compound	space group	case	functional	result
MgCl2	P42/mnm	-	PBEsol+D3(BJ)-ATM	wavenumber of the lowest-lying optical phonon at the Brillouin zone centre (negative if imaginary) -26.34 cm⁻¹; mean clamped-ion dielectric constant 3.118
NaFeP2S7	C2	-	PET-OMat-S (machine-learned potential)	wavenumber of the lowest-lying optical phonon at the Brillouin zone centre (negative if imaginary) 41.45 cm⁻¹
HfGeO4	Pmn21	-	MACE-MPA-0 (machine-learned potential)	wavenumber of the lowest-lying optical phonon at the Brillouin zone centre (negative if imaginary) 89.93 cm⁻¹
InGaN2	P-4m2	+4.5% uniaxial strain along [001], other dimensions held	DFT-LDA	wavenumber of the lowest-lying optical phonon at the Brillouin zone centre (negative if imaginary) 143.5 cm⁻¹
cinnabar mercuric telluride	-	-1% biaxial strain in the (0001) plane	DFT (PBEsol)	wavenumber of the lowest-lying optical phonon at the Brillouin zone centre (negative if imaginary) 23.55 cm⁻¹
Zn2SSe	P3m1	-	DFT (PBEsol)	wavenumber of the lowest-lying optical phonon at the Brillouin zone centre (negative if imaginary) 59.58 cm⁻¹
AlGaCO	R3m	at 10 GPa	r2SCAN meta-GGA	wavenumber of the lowest-lying optical phonon at the Brillouin zone centre (negative if imaginary) 154.1 cm⁻¹
CdZnTe2	P3m1	-1.6% biaxial strain in the (0001) plane	PET-OMat-S (machine-learned potential)	wavenumber of the lowest-lying optical phonon at the Brillouin zone centre (negative if imaginary) 34.85 cm⁻¹
gamma-gallium(II) selenide	R3m	-	DFT-LDA	wavenumber of the lowest-lying optical phonon at the Brillouin zone centre (negative if imaginary) 58.81 cm⁻¹
BiAs	R3m	on the lattice of BiSb	vdW-DF-C09	wavenumber of the lowest-lying optical phonon at the Brillouin zone centre (negative if imaginary) 90.90 cm⁻¹
Ga3Al2InN6	P31m	-	PET-OMat-S (machine-learned potential)	wavenumber of the lowest-lying optical phonon at the Brillouin zone centre (negative if imaginary) 134.2 cm⁻¹
CdZnSeTe	Pmm2	+2% biaxial strain in the (001) plane	DFT-LDA	wavenumber of the lowest-lying optical phonon at the Brillouin zone centre (negative if imaginary) 48.27 cm⁻¹
ilmenite-type LN	-	-1.2% biaxial strain in the (0001) plane	DFT (PBEsol)	wavenumber of the lowest-lying optical phonon at the Brillouin zone centre (negative if imaginary) 169.7 cm⁻¹
trigonal Te	P3121	-0.5% biaxial strain in the (0001) plane	DFT (PBE)	wavenumber of the lowest-lying optical phonon at the Brillouin zone centre (negative if imaginary) 81.81 cm⁻¹
ZrSi5N8	Pm	-	GFN1-xTB (tight binding)	wavenumber of the lowest-lying optical phonon at the Brillouin zone centre (negative if imaginary) 65.02 cm⁻¹
Si2C3	I-4m2	-2.4% uniaxial strain along [001]	DFT (PBEsol)	wavenumber of the lowest-lying optical phonon at the Brillouin zone centre (negative if imaginary) 226.7 cm⁻¹